At the rVV10 level, Zr3PdCu2Al3 (P31m, no. 157) shows a DOS within ~0.4 eV of EF of 0.583 states/eV per atom.

According to DFT-PBEsol, RuPt2Au (R-3m, no. 166) has a C13 of 181.2 GPa, a C33 of 377.7 GPa, a C44 of 54.20 GPa, a νH of 0.360, an aggregate compressional wave velocity VP of 4.401 km/s and a polycrystalline shear wave velocity of 2.058 km/s.